Computed values

When CH3C(CH)N adsorbed on Mo(110) is calculated with r2SCAN+rVV10//rev-vdW-DF2 (remark: the same calculation in rev-vdW-DF2 missed its lab check), the formation energy taking CH4(g), NH3(g) and H2(g) as reference states is 1.31 eV.